Q: What does HSE12 give for a (11-20)-oriented surface of V4AgGaC2 [P-6m2] (4.3 Å film)?
A: The calculated band gap is 0.0 eV.

Task: estimate the r2SCAN result for a (100)-oriented surface of ScRhCu2 [I4/mmm] (7.3 Å film).
Answer: work function 3.7 eV

Task: estimate the PBEsol result for Mn3Co2IrSi6 [C2/m].
Answer: calculated band gap 0.0 eV

Task: estimate the LDA result for a Fe dopant on an Al site (FeAl) in chalcopyrite AgAlS2 (10% Fe).
Answer: net spin moment of the cell 4.999 μB and largest spin moment on one atom 3.343 μB